Calculated properties

Calculations on the (100) face of In3Zr2Sc (No. 65) (4.4 Å film) with HSE (remark: doubtful: it includes the strain energy of another functional's geometry) yield a surface energy γ of 1.27 J m⁻².
With HSE, we obtain for TaB2 (tantalum diboride) (No. 141) an average DOS within approximately ±0.2 eV of the Fermi level of 0.273 states/eV per atom.
With r²SCAN+rVV10, we obtain for a bismuth substitutional on zinc in Ag2ZnI4 (silver zinc iodide) (No. 31) (1 in 4) a total spin magnetic moment of the cell of 1 μB and a maximum local spin moment of 0.418 μB.
With AM05, we obtain for a neutral Te-on-Se antisite (site 2 of 3) in Pb4Sn2Se3Te3 (P1) (24-atom cell, from the pure elements) (remark: doubtful: it includes the strain energy of another functional's geometry) an E_form of 0.36 eV.
Calculations on the (110) face of PdNaKSe2 (No. 36) (10.7 Å film) with HISS yield a calculated band gap of 0.33 eV.
With GGA-PBEsol, we obtain for La3RhPt2Sn3 (P31m) an average DOS within approximately ±0.4 eV of the Fermi level of 0.421 states/eV per atom.
Calculations on orthorhombic CsMnO4 (Pnma) with DD-PBE0 yield a calculated largest energy gap near the Fermi level of 5.734 eV and a calculated energy gap between occupied and unoccupied states of 5.734 eV.
With HSE, we obtain for the (11-20) face of Al2PSb (No. 160) (6.2 Å film) a calculated lowest direct bandgap of 0.631 eV.
With optB88-vdW, we obtain for the (101) face of Cu2Pt3Mo (No. 123) (5.3 Å film) (remark: doubtful: it includes the strain energy of another functional's geometry) a surface energy γ of 2.12 J m⁻².
With HSE03, we obtain for the (110) face of Cs2GeBr6 (No. 225) (7.5 Å film) a calculated lowest direct bandgap of 2.282 eV.
Calculations on a germanium substitutional on gallium (site 4 of 4) in Ga4HgSb4Se (No. 160) (1 in 16) with optPBE-vdW (remark: doubtful: it includes the strain energy of another functional's geometry) yield a substitution energy E_sub of 0.77 eV.
With HSE, we obtain for ZrBi2Ag2O4Se2 (No. 139) a calculated band gap of 1.37 eV.
With HSE, we obtain for a (001) thin film of W5V2 (about 14 Å thick ({310} on the underlying cubic axes)) a calculated band gap of 0.00 eV.
With rMS-RPBEl, we obtain for CoIn5 (I4/mcm) an average DOS within approximately ±0.4 eV of the Fermi level of 0.465 states/eV per atom.
Calculations on a two-dimensional (2D) nanosheet of Sn2Zr2S7Se (No. 6) (2 layers) with r²SCAN+rVV10 (remark: doubtful) yield an ionization energy of 6.77 eV.
Calculations on Nb16Hf2C15 (No. 1) (far pair) with HSE12 (remark: doubtful: it includes the strain energy of another functional's geometry) yield a pair association energy (negative favors association) of 0.143 eV.